hexagonal La2O3 in P-3m1, Ta on La's site
functional: HSE
remark: spin-orbit coupling matters here, and is left out; less sure for a partly filled d or f shell; r2SCAN misplaces the host's 4f levels; a charge may not be stable; the host's gap may be too narrow
(2−/3−) thermodynamic transition level above the valence band edge: 4.78 eV
(2−/3−) thermodynamic transition level below the conduction band edge: 0.50 eV
(3−/4−) thermodynamic transition level above the valence band edge: 4.88 eV
(3−/4−) thermodynamic transition level below the conduction band edge: 0.39 eV